Within LAK on r²SCAN geometries, an O atom (bonded to 1 In and 3 Zn; 2.91 Å from the defect) at an O vacancy holding one H (charge -1; as H on metal; the missing O was bonded to 1 Ga and 2 Zn; nearest metals Zn at 1.2 Å, Zn at 1.8 Å, Ga at 1.9 Å, Zn at 3.3 Å and Ga at 3.8 Å) in amorphous InGaZnO4 of low density (5.53 g/cm³) (remark: such values missed their lab check; a learned potential made the glass; it may ionize in a larger cell; metals trap two of the electrons, and in HSE06 such forms are almost never as stable as charge +1) is found to have an oxygen-17 quadrupolar coupling C_Q of 1.59 MHz.

Within r²SCAN+rVV10, a 6-atom bismuth cluster on the bare (001) face of β-Mo2N (adsorption only, no surface reaction) (remark: this method missed its lab check; a larger cell may hold a lower, longer shape; the slab's magnetism may be an artefact) is found to have an energy of the heaped or upright form relative to the flat-lying form of 2.02 eV.

an N vacancy with added O near the interface of Si3N4 on the polar faces of Al0.25Ga0.75N (3.9 Å into the Al0.25Ga0.75N from interface 1, the metal face, (0001), of Al0.25Ga0.75N against Si3N4) was studied in r²SCAN (remark: one site in one model; shallow levels aren't counted), where its stable charge state across the Al0.25Ga0.75N band gap equals 1 e.

Within G0W0@ωB97X-D3(BJ)//ωB97X-D3(BJ), gaseous SiCl3(hfac) (name: trichloro(hexafluoroacetylacetonato)silane) (remark: not checked against measurements) is found to have an ionisation energy of occupied level 29, counted from the highest, degenerate levels grouped of 25.8 eV, an ionisation energy of occupied level 30, counted from the highest, degenerate levels grouped of 26.2 eV, an ionisation energy of occupied level 31, counted from the highest, degenerate levels grouped of 27.0 eV, an ionisation energy of occupied level 32, counted from the highest, degenerate levels grouped of 33.7 eV and an ionisation energy of occupied level 33, counted from the highest, degenerate levels grouped of 38.7 eV.

Within r²SCAN, In at the coincidence interface of Cu(001) with TiN(001) (substituting for Cu 0.9 Å from the interface plane, one solute atom per 0.83 nm², matched at 13:9 surface cells, rotated by 33.7°, TiN strained by 1.5% and 1.5%) (remark: not checked against measurements; an idealized interface, with no sites tried inside the TiN) is found to have a solute binding energy relative to a substitutional site in bulk Cu, negative if bound of -0.31 eV.

The reaction O-ZnMe* + H2O → O-Zn(OH)* + CH4 (co-reactant's ligand exchange; following O-H* + ZnMe2 → O-ZnMe* + CH4; the grafted Zn is bonded to one O and one OH of the surface) on hydroxylated wurtzite ZnO(0001), with 5.6 bridging OH per nm² (1.08 nm² cell) was studied in transition-state theory on RPBE//r²SCAN+rVV10 (remark: r2SCAN+rVV10 missed its lab check on barriers; a lower path may exist; the barrier may be largely the molecule's release from another site; the polar slab has an unscreened field), where its log10 of the rate constant in s⁻¹ from the adsorbed state at 400 °C equals 3.0.

Within r²SCAN, a free-standing 2.04 nm diameter [100] nanowire of MoSi2 (I4/mmm) (78 atoms per repeat, as Mo26Si52, 300 K, current along the wire, by projection on atomic spheres) (remark: magnetic here, unlike the bulk, perhaps spuriously; functionals differ widely on its moments; its moments gain little, and may vanish with more k-points) is found to have a proportion of the total ballistic conductance G_bal on atoms with reduced coordination of 67.0 %.

Within r²SCAN+rVV10, the reaction P=O + HCl → P(Cl)-OH of one molecule with one P=O bond in PSG with a cation fraction P/(P + Si) of 1/9 (model Si32P4O74) (at one 1.45 Å bond picked as typical, with the attacked P bonded to O at 1.45, O at 1.57, O at 1.57 and O at 1.58 Å, and the double bond's O to 1 P, with the molecule beside it, before it reacts) (remark: the glass is a bond-switching model) is found to have an attacked-P Bader charge of 3.78 e, a net Bader charge on the double-bond oxygen of -1.45 e, a Bader effective charge of the Cl atom originating from the molecule of -0.50 e and a Bader charge of the transferred hydrogen of 0.45 e.